According to LAK on r2SCAN+rVV10 geometries, Br-substituted γ-InSe (R3m, 2% Br on the Se site, 3.4×10²⁰ cm⁻³) (layered bulk, periodic neutral impurities, site with 3 In neighbors in the layer's upper half (z), cell held at the host r2SCAN+rVV10 lattice, point group 3m at the dopant, SOC neglected) (remark: not checked against measurements; another form is close in energy, and other methods may prefer it) has a zone-folding-corrected Fermi velocity ratio v_F(doped)/v_F(undoped band) of 0.97, a spectral weight retained by the unfolded band at E_F of 85 %, a Br-projected weight of the band at E_F of 3.3 % and a host band weight on the substitution site before doping (at the Fermi surface) of 0.7 %.